Simulation summary

Crystal & Space group & expt. & Method & Result \\
\hline
Mn$_{2}$Ca$_{10}$N$_{7}$ & P$\bar{3}$m1 & - & r²SCAN & net magnetic moment 0.00 μB/atom \\
Al$_{2}$GeVO$_{6}$ & R$\bar{3}$ & - & r²SCAN & largest atomic moment 2.06 μB; magnetisation 0.00 T; lead of parallel spins over the best other order -339 meV per magnetic atom \\
GaCuRh$_{2}$ & Fm$\bar{3}$m & - & r²SCAN & density 10.77 g/cm³; energy above competing phases -1 meV/atom; cohesive energy 4.81 eV/atom; states at Fermi level 0.80 per eV per atom \\
Ta2B9 & P31m & - & r²SCAN & volume 8.4 Å³/atom \\
AuRb$_{2}$Sb & Cmcm & - & HSE06 & calculated least direct gap 1.67 eV \\
CoCl (cobalt monochloride) & P6$_{3}$/mmc & - & HSE06 & calculated band gap 1.75 eV \\
Mn$_{4}$AsCl$_{5}$ & P$\bar{1}$ & - & r2SCAN+U+rVV10 & volume 23.3 Å³/atom \\
Pd$_{2}$Se$_{3}$Cl & P$\bar{1}$ & - & r2SCAN+rVV10 & density 6.12 g/cm³; energy above competing phases 31 meV/atom; cohesive energy 3.46 eV/atom \\
SiC (silicon carbide) & P$\bar{6}$m2 & SiC (3C, F-43m): formation enthalpy = -62.7 kJ/mol (298 K) & GGA-PBE & formation energy 0.30 eV/atom \\
Al$_{4}$MnKRbO$_{9}$ & C2/m & - & r2SCAN+U & volume 11.8 Å³/atom \\
SnTa$_{5}$Si$_{2}$ & Fmmm & - & r²SCAN & density 13.34 g/cm³; energy above competing phases 50 meV/atom; cohesive energy 6.97 eV/atom; states at Fermi level 0.46 per eV per atom \\
Cu$_{2}$Mn$_{4}$YGe$_{2}$ & I4/mmm & - & r2SCAN+rVV10 & net magnetic moment 0.00 μB/atom \\